{"compound": "tetragonal Ru₃Ir₂NiAl₂", "space_group": "P4/mmm, no. 123", "system": "(110) facet, 3.9 Å slab", "method": "optB88-vdW", "mean density of states in a window of roughly ±0.2 eV centred on EF [states/eV per atom]": 1.669}
{"compound": "orthorhombic Ta₅Cr", "space_group": "Cmmm, no. 65", "method": "HSE06", "remark": "doubtful: it includes the strain energy of another functional's geometry", "formation energy per atom [eV/atom]": 0.19}
{"compound": "weberite (Na₂MgAlF₇)", "method": "HSE06", "theoretical maximum bandgap in the neighbourhood of the Fermi energy [eV]": 9.074, "theoretical ε(lowest unoccupied) − ε(highest occupied) [eV]": 9.074}
{"compound": "orthorhombic Cr₂O₃ (chromia)", "space_group": "Immm, no. 71", "system": "(010) facet, 3.9 Å slab", "method": "r2SCAN", "remark": "not the ground state", "E_surf [J/m²]": 1.19}
{"compound": "Co3Si", "space_group": "P63/mmc", "system": "W substituting for Co, 1 in 18", "method": "PBEsol", "mean density of states in a window of roughly ±0.4 eV centred on EF [states/eV per atom]": 1.208}
{"compound": "SbSeO", "system": "two-dimensional structure", "method": "r2SCAN", "ionization potential (IP) [eV]": 5.04}
{"compound": "trigonal Hf₂NiCu₃Ga₂", "space_group": "P3m1, no. 156", "system": "(112̄0) facet, 4.1 Å slab", "method": "HSEsol", "mean density of states in a window of roughly ±0.2 eV centred on EF [states/eV per atom]": 0.450}
{"compound": "monoclinic Pb₂CdSeTe₂", "space_group": "C2/m, no. 12", "method": "WC", "theoretical VBM–CBM gap [eV]": 0.21}
{"compound": "tetragonal Rh₃BSn", "space_group": "P4/mbm, no. 127", "system": "(100) facet, 11.4 Å slab", "method": "SevenNet-0 (machine-learned potential)", "E_surf [J/m²]": 1.49}
{"compound": "TiRuFeAl", "space_group": "F-43m", "method": "MS-PBEl", "mean density of states in a window of roughly ±0.4 eV centred on EF [states/eV per atom]": 0.952, "DOS spin polarization near EF [%]": -46.78, "max. atomic spin moment ms [μB]": 0.827}
{"compound": "Ge3Si2C", "space_group": "P3m1", "system": "(11-20) surface, 3.7 Å film", "method": "r2SCAN+rVV10", "ionization potential (IP) [eV]": 5.06}
{"compound": "ZrTiVN4", "space_group": "Cmc21", "method": "HSE06", "theoretical VBM–CBM gap [eV]": 0.00}